DFT results

The etch step (*O)3Si(OH) + HF(g) + H2O(g) → (*O)3SiF + H2O(g) + H2O(g) (HF replacing OH, with H2O as the proton's relay) on hydroxylated α-cristobalite SiO₂(101) with 4.9 single silanols per nm² (surface area of 1.63 nm² per cell) was studied in rev-vdW-DF2//r2SCAN+rVV10 (remark: not checked against measurements), where its co-adsorption energy of both molecules before reaction (negative if bound) equals -1.37 eV, its reaction energy (from the separated reactants to the separated products) equals -0.20 eV, its reaction energy (from the separated reactants to the separated products, at the best site found) equals -0.30 eV, its reaction energy (from the separated reactants to the adsorbed products, before desorption) equals -1.35 eV and its desorption energy of both gaseous products equals 1.15 eV.